Calculated properties

Calculations on tetragonal (P42/nmc) ZrO2 with Al on 12.5% of the cation sites, Ge on 6.25% of the cation sites and compensating vacancies on 3.12% of the O sites (stress-free, one quasi-random Zr26Al4Ge2O62 cell) with DFT (PBEsol) (remark: not checked against measurements; the tetragonal cell is distorted, and is tetragonal only on average) yield a mean optical dielectric constant of 5.16.
Calculations on an O atom (bonded to 3 Al at 1.74 to 1.84 Å; 4.1 Å into the amorphous Al2O3 from the interface at the C face (000-1) of 4H-SiC) in a stack of Al<sub>2</sub>O<sub>3</sub>-covered 4H-SiC(0001) with PBEsol ΔSCF on HSE06 geometries (remark: atoms' shifts narrowly missed their lab check; one small model of the interface) yield an O 1s core-level shift with respect to the mean binding energy in the a-Al<sub>2</sub>O<sub>3</sub> interior of -0.52 eV, an initial-state shift ΔE<sub>B</sub> of the O 1s level relative to its mean in the interior of the amorphous Al<sub>2</sub>O<sub>3</sub> of -0.50 eV and a final-state part of the O 1s CLS (vs. a-Al<sub>2</sub>O<sub>3</sub> interior mean) of -0.02 eV.
Calculations on the reaction Mo(NH)Cl4* + H* → Mo(NH)Cl3* + HCl* on Mo/N-terminated β-Mo2N(001) with optB88-vdW//rev-vdW-DF2 (remark: this method puts whole depositions too far uphill; the program warned about an electronic state) yield a ΔE<sub>r</sub> (each adsorbed species calculated separately) of 1.23 eV.
Calculations on atomic O adsorbed on Ru(0001) precovered with 1.3 PhEt per nm² (1.59 nm² cell, PhEt: ethylbenzene) with r2SCAN+rVV10//rev-vdW-DF2 (remark: the same calculation in rev-vdW-DF2 missed its lab check on clean surfaces) yield a formation energy w.r.t. H<sub>2</sub>O(g) + H<sub>2</sub>(g) of -0.74 eV.
Calculations on the reaction Mo(acac)3(g) + 9 O2(g) → Mo(s) + 9 CO2(g) + 6 CO(g) + 21/2 H2(g) (acac: acetylacetonate) with RPBE//rev-vdW-DF2 (remark: this method missed its lab check, putting depositions too far uphill) yield an electronic contribution to the reaction energy of -26.33 eV, a reaction Gibbs energy at 200 °C with all gaseous species at partial pressures of 1 bar of -38.30 eV, a reaction Gibbs energy at 300 °C with all gaseous species at partial pressures of 1 bar of -40.33 eV and a reaction Gibbs energy at 400 °C with all gaseous species at partial pressures of 1 bar of -42.38 eV.
Calculations on substitutional Bi on the Si site (BiSi) in quartz (SiO<sub>2</sub>) (space group P3<sub>2</sub>21) (lowest-energy structure taken separately for each charge) with DD-r2SCAN (remark: the supercell may bias an open shell's anisotropy; not checked against measurements) yield a dE_f/dε for biaxial strain in the (001) plane, tension positive, q = 0 of -68 meV/%, a strain derivative of the defect formation energy for uniaxial stress along [100] (tensile strain positive), charge state 0, minimum over defect orientations of -51 meV/% and a strain derivative of the defect formation energy for uniaxial stress along [100] (tensile strain positive), charge state 0, maximum over defect orientations of 11 meV/%.
With ωB97M-V/SMD//B3LYP-D4, we obtain for attack by two HF(aq) on the SiN_x model cluster Si(NH<sub>2</sub>)<sub>3</sub>-NHSiH<sub>3</sub> with rupture of the Si–N bond (associative mechanism, 3 additional explicit waters, preformed etchant complex at 1 mol/L) (remark: this method missed its lab check) a reactant complex (RC) electronic energy relative to infinitely separated reactants of -80.1 kJ/mol, a relative electronic energy of TS1 (Si–F bond forming, separated reactants = 0) of -58.8 kJ/mol, a first-intermediate (adduct) electronic energy relative to the free reactants of -122.2 kJ/mol, a TS2 electronic energy (2 × H transfer, vs. free reactants) of -110.4 kJ/mol, an electronic energy ΔE of intermediate 2 (adduct) referenced to the free reactants of -162.2 kJ/mol and a third-transition-state electronic energy ΔE measured from the isolated reactants (Si–F bond making) of -131.2 kJ/mol.
With PBEsol + Boltzmann transport with a constant mean free path, we obtain for ScAgSn (space group P-62m) (r2SCAN structure) (remark: the same calculation in r2SCAN missed its lab check; so anisotropic that a polycrystal's value can lie far from the mean) a low-field Hall coefficient R<sub>0</sub> for H ∥ a at T = 295 K of -8.61 ×10⁻¹⁰ m³/C, a low-field ordinary R<sub>H</sub> (295 K, H ∥ c) of 46.5 ×10⁻¹⁰ m³/C and a direction-averaged ordinary low-field Hall coefficient R<sub>H</sub> at 295 K (negative for electrons) of 9.77 ×10⁻¹⁰ m³/C.